First-principles data

crystal & symmetry & functional & remark & result \\
\hline
YMoO3 & Pnma, #62 & LDA & not the ground state & calculated energy gap 0.00 eV \\
Hg8N4I3Cl & P-3m1, #164 & PET-OMat-S (machine-learned potential) & - & Voigt–Reuss–Hill shear modulus 15.78 GPa; Young's modulus (Voigt–Reuss–Hill average) 42.60 GPa; frequency of the highest optical mode at Γ in the computed cell 636.5 cm^-1; Hill-averaged Poisson ratio 0.349; speed of sound (longitudinal, polycrystalline) 3.051 km/s; polycrystalline shear wave velocity 1.468 km/s \\